First-principles data

r2SCAN run on Ti-V-Au compound TiV₂Au (P4₂/mmc, no. 131) finished: V–V nearest-neighbor distance = 2.46 Å, Ti–Ti nearest-neighbor distance = 2.50 Å, NN V–Au separation = 2.77 Å